{"formula": "orthorhombic Mg5Hf", "sg": "Cmmm, No. 65", "xc": "PET-MAD-S 1.6 (machine-learned potential)", "bulk modulus [GPa]": 48}
{"formula": "Cd5Se4Te", "sg": "R-3m", "xc": "DFT-r2SCAN", "mass density [g/cm^3]": 6.967, "average nearest-neighbor distance [Å]": 2.861, "a-axis lattice constant [Å]": 4.066, "c [Å]": 50.22, "Cd-site bond length averaged over the 6 nearest neighbours [Å]": 2.885}
{"formula": "tetragonal AgNaC2", "sg": "P4/mmm, No. 123", "xc": "mBJ", "me* [m₀]": 0.45}
{"formula": "monoclinic YK2SbTe4", "sg": "P2/m, No. 10", "xc": "DFT-r2SCAN", "a-axis lattice constant [Å]": 7.826, "length of lattice vector b [Å]": 4.490, "c [Å]": 8.562, "mass density [g/cm^3]": 4.625, "average nearest-neighbor distance [Å]": 3.208, "conventional-cell β [deg]": 107.5}
{"formula": "monoclinic VWN", "sg": "P2/m, No. 10", "xc": "HISS", "N(E) within ~0.2 eV of EF [states/eV per atom]": 0.325}
{"formula": "trigonal ordered Mg0.5Zn0.5RuGa", "sg": "P-3m1, No. 164", "xc": "PET-MAD-S 1.6 (machine-learned potential)", "elastic stiffness constant C44 [GPa]": 42.23, "ν_VRH": 0.330, "longitudinal acoustic velocity (polycrystalline average) [km/s]": 5.001, "isotropic aggregate VS [km/s]": 2.521, "Debye temperature (elastic) [K]": 347.6}
{"formula": "tetragonal Ag3AlTi4", "sg": "I4/mmm, No. 139", "xc": "DFT-r2SCAN", "mass density [g/cm^3]": 6.771, "average nearest-neighbor distance [Å]": 2.814, "a-axis lattice constant [Å]": 5.628, "c [Å]": 8.395, "avg. distance from Al to its 12 NNs [Å]": 2.866, "avg. distance from Ag to its 12 NNs [Å]": 2.866}
{"formula": "monoclinic Zn3BeSeTe3", "sg": "Cm, No. 8", "xc": "vdW-DF3-opt1", "cell volume per atom [Å³ per atom]": 25.2}
{"formula": "rhombohedral ZnCs4As2", "sg": "R-3m, No. 166", "xc": "r2SCANh", "computed bandgap [eV]": 1.45}
{"formula": "hexagonal Al2Cr", "sg": "P6/mmm, No. 191", "xc": "DFT-HSE06", "remark": "without LO-TO splitting", "maximum zone-center phonon frequency (no LO-TO splitting) [cm-1]": 453}
{"formula": "B2 RuSi", "case": "[110]–[001] shear strain: +3.38%", "xc": "DFT-r2SCAN", "average nearest-neighbor distance [Å]": 2.483, "shortest Ru–X distance (X in the first shell) [Å]": 2.483, "largest Ru–ligand distance in the first coordination shell [Å]": 2.563}
{"formula": "hexagonal Ni5Pt", "sg": "P-6m2, No. 187", "xc": "DFT-r2SCAN", "remark": "doubtful: the result may have an error that comes from the set-up or the analysis; without LO-TO splitting", "maximum zone-center phonon frequency (no LO-TO splitting) [cm-1]": 265}
{"formula": "KCaCoH6", "sg": "F-43m", "xc": "DFT (LDA)", "remark": "without LO-TO splitting", "maximum zone-center phonon frequency (no LO-TO splitting) [cm-1]": 1865}
{"formula": "trigonal AlBP2", "sg": "P3m1, No. 156", "case": "+1% [11-20] uniaxial strain", "xc": "PBEsol+D3(BJ)", "cell volume per atom [Å³ per atom]": 15.5}
{"formula": "NiInGe", "sg": "F-43m", "xc": "optPBE-vdW", "bulk modulus [GPa]": 83}
{"formula": "tetragonal ScMgNO", "sg": "P4/mmm, No. 123", "case": "ε = +2.4% along [001], all other strain components zero", "xc": "DFT (LDA)", "computed smallest direct gap [eV]": 0.706}